Au3InBi2 (#139) was studied in SevenNet-0 (machine-learned potential), where its highest zone-centre vibration of the computed cell equals 103.5 cm⁻¹. ordered Ba0.5Sr0.5C2 (#8) (1 + 1 superlattice) was studied in PBEsol, where its highest zone-centre vibration of the computed cell equals 1865 cm⁻¹. Within PET-OMAD-S (machine-learned potential), BaCaCuZn4Ge3 (#25) (1 + 1 superlattice) is found to have a highest zone-centre vibration of the computed cell of 229.9 cm⁻¹. Within PET-OMAD-S (machine-learned potential), Hg4SrBiAs (#160) (1 + 1 superlattice) is found to have a highest zone-centre vibration of the computed cell of 119.8 cm⁻¹. ordered SnPbS0.5Se0.5Te (#160) (2 + 2 superlattice) was studied in PET-MAD-S 1.6 (machine-learned potential), where its highest zone-centre vibration of the computed cell equals 193.3 cm⁻¹. Ca2Mn2SbAsH2 (P4mm) (1 + 1 superlattice) was studied in SevenNet-l3i5 (machine-learned potential) (remark: not the ground state; doubtful: it relaxed to a cell whose proportions differ from the given one's by over 8%), where its highest zone-centre vibration of the computed cell equals 696.1 cm⁻¹. ordered LaTa0.5Nb0.5O4 (#8) (1 + 1 superlattice) was studied in MACE-MPA-0 (machine-learned potential), where its highest zone-centre vibration of the computed cell equals 791.3 cm⁻¹. Within SevenNet-l3i5 (machine-learned potential), LaYZn2As2O2 (#99) (1 + 1 superlattice) is found to have a highest zone-centre vibration of the computed cell of 428.8 cm⁻¹.